Calculated properties

When F migration by the interstitial mechanism in MgF2 [I41/amd] (charge: -1, path: the easiest) is calculated with HSE06 on a learned potential's paths, the diffusion energy barrier is 0.08 eV.
We ran hybrid DFT (HSE06) on In vacancy in CuPt-ordered In2AsP [R3m] (site 3a at 0 0 0) and found that its transition level ε(1+/0) measured from the VBM is 0.83 eV and its transition level ε(1+/0) measured down from the CBM is 0.00 eV.
We ran DFT (r2SCAN) on the orthorhombic Ca<sub>2</sub>Si (001) surface (Ca-terminated, with Si beneath) and found that its surface energy is 0.74 J/m².
We ran DFT (r2SCAN) on a dilute Mn solute in C15 LaNi<sub>2</sub> (remark: it replaces La; with a chemical potential of -0.23 eV for the replaced atom) and found that its dissolution energy from the elemental solute is 0.00 eV.